Within ωB97M-V/SMD//B3LYP-D4, the first transition state in the aqueous cleavage of the Si-N bond of Si(NHSiH3)2F-NHSiH3 (a cluster model of silicon nitride) by HF with H3O⁺ (3 further explicit waters, etchant at 1 mol/L, its parts already together, associative path; at this point: Si-F forms) is found to have a Wiberg bond index of the Si–N bond to the leaving group of 0.56, an intrinsic atomic orbital (IAO) charge on the Si center of 1.86 e, an IAO partial charge of the leaving nitrogen atom of -0.96 e and a Wiberg bond order (WBO) of the forming silicon–fluorine bond of 0.10. Within ωB97M-V/SMD//B3LYP-D4, the sixth transition state in the aqueous cleavage of the Si-N bond of Si(NH2)3-NHSiH3 (a cluster model of silicon nitride) by H2SO4 (3 further explicit waters, etchant at 1 mol/L, its parts already together, associative path; at this point: H transfer) is found to have a Wiberg bond index of the Si–N bond to the leaving group of 0.47, an intrinsic atomic orbital (IAO) charge on the Si center of 1.71 e and an IAO partial charge of the leaving nitrogen atom of -0.93 e. the second intermediate in the aqueous cleavage of the Si-N bond of Si(NH2)2-NH in the ring Si(NH2)2NH(SiH2NH)2 (a cluster model of silicon nitride) by H3PO4 (3 further explicit waters, etchant at 1 mol/L, associative path; at this point: adduct) was studied in ωB97M-V/SMD//B3LYP-D4, where its Wiberg bond index of the Si–N bond to the leaving group equals 0.44, its intrinsic atomic orbital (IAO) charge on the Si center equals 1.73 e, its IAO partial charge of the leaving nitrogen atom equals -0.94 e and its WBI(Si–O, new bond) equals 0.64. the fourth intermediate in the aqueous cleavage of the Si-N bond of SiH2(NH2)-NHSiH3 (a cluster model of hydrogen-rich nitride or polysilazane) by HF with H3O⁺ (3 further explicit waters, etchant at 1 mol/L, its parts already together, associative path; at this point: adduct) was studied in ωB97M-V/SMD//B3LYP-D4, where its Wiberg bond index of the Si–N bond to the leaving group equals 0.42, its intrinsic atomic orbital (IAO) charge on the Si center equals 1.33 e and its IAO partial charge of the leaving nitrogen atom equals -0.93 e. Within ωB97M-V/SMD//B3LYP-D4, the fourth transition state in the aqueous cleavage of the Si-N bond of Si(NH2)3-NHSiH3 (a cluster model of silicon nitride) by water (helped by F⁻) (3 further explicit waters, etchant at 1 mol/L, associative path; at this point: Si-N breaks) is found to have a Wiberg bond index of the Si–N bond to the leaving group of 0.20, an intrinsic atomic orbital (IAO) charge on the Si center of 1.72 e and an IAO partial charge of the leaving nitrogen atom of -0.97 e. Within ωB97M-V/SMD//B3LYP-D4, the third intermediate in the aqueous cleavage of the Si-N bond of Si(OSiH3)3-NHSiH3 (a cluster model of silicon oxynitride) by water (3 further explicit waters, in pure water, associative path; at this point: adduct) is found to have a Wiberg bond index of the Si–N bond to the leaving group of 0.38, an intrinsic atomic orbital (IAO) charge on the Si center of 1.84 e and an IAO partial charge of the leaving nitrogen atom of -0.92 e. the second transition state in the aqueous cleavage of the Si-N bond of Si(OH)3-NHSiH3 (a cluster model of silicon nitride) by HF2⁻ with NH4⁺ (3 further explicit waters, etchant at 1 mol/L, its parts already together, associative path; at this point: H transfer) was studied in ωB97M-V/SMD//B3LYP-D4, where its Wiberg bond index of the Si–N bond to the leaving group equals 0.60, its intrinsic atomic orbital (IAO) charge on the Si center equals 1.88 e and its IAO partial charge of the leaving nitrogen atom equals -1.08 e. Within ωB97M-V/SMD//B3LYP-D4, the third intermediate in the aqueous cleavage of the Si-N bond of Si(NH2)2F-NHSiH3 (a cluster model of silicon nitride) by F⁻ (3 further explicit waters, etchant at 1 mol/L, associative path; at this point: adduct) is found to have a Wiberg bond index of the Si–N bond to the leaving group of 0.58, an intrinsic atomic orbital (IAO) charge on the Si center of 1.81 e, an IAO partial charge of the leaving nitrogen atom of -1.16 e and a WBI(Si–O, new bond) of 0.58. Within ωB97M-V/SMD//B3LYP-D4, the seventh transition state in the aqueous cleavage of the Si-N bond of Si(NH2)F2-NH2 (a cluster model of silicon nitride) by F⁻ (3 further explicit waters, etchant at 1 mol/L, associative path; at this point: Si-N breaks) is found to have a Wiberg bond index of the Si–N bond to the leaving group of 0.13, an intrinsic atomic orbital (IAO) charge on the Si center of 1.93 e and an IAO partial charge of the leaving nitrogen atom of -0.83 e. the intermediate in the aqueous cleavage of the Si-N bond of Si(NH2)3-N(SiH3)2 (a cluster model of silicon nitride) by water (helped by F⁻) (3 further explicit waters, etchant at 1 mol/L, associative path; at this point: adduct) was studied in ωB97M-V/SMD//B3LYP-D4, where its Wiberg bond index of the Si–N bond to the leaving group equals 0.60, its intrinsic atomic orbital (IAO) charge on the Si center equals 1.71 e, its IAO partial charge of the leaving nitrogen atom equals -1.32 e and its WBI(Si–O, new bond) equals 0.67. Within ωB97M-V/SMD//B3LYP-D4, the first intermediate in the aqueous cleavage of the Si-N bond of Si(NH2)3-NHSi(OH)3 (a cluster model of silicon nitride) by acid hydrolysis with H3O⁺ (3 further explicit waters, etchant at 1 mol/L, associative path; at this point: adduct) is found to have a Wiberg bond index of the Si–N bond to the leaving group of 0.74, an intrinsic atomic orbital (IAO) charge on the Si center of 1.73 e, an IAO partial charge of the leaving nitrogen atom of -1.21 e and a WBI(Si–O, new bond) of 0.37. the second intermediate in the aqueous cleavage of the Si-N bond of SiF3-N(SiH3)2 (a cluster model of silicon nitride) by F⁻ with NH4⁺ (3 further explicit waters, etchant at 1 mol/L, its parts already together, associative path; at this point: adduct) was studied in ωB97M-V/SMD//B3LYP-D4, where its Wiberg bond index of the Si–N bond to the leaving group equals 0.61, its intrinsic atomic orbital (IAO) charge on the Si center equals 1.93 e, its IAO partial charge of the leaving nitrogen atom equals -1.33 e and its WBI(Si–O, new bond) equals 0.36.